{"formula": "V_O–2F complex near the interface of a-La2O3 on a-HfO2", "case": "0.5 Å into the amorphous HfO2 from interface 1", "xc": "r2SCAN", "remark": "one site in one model; includes a wider rearrangement of the stack; not checked against measurements", "dissociation energy into 2 separate interstitial F atoms 5.8 Å into amorphous HfO2 (positive if bound), Fermi level at the conduction band minimum of amorphous La2O3 [eV]": 1.73}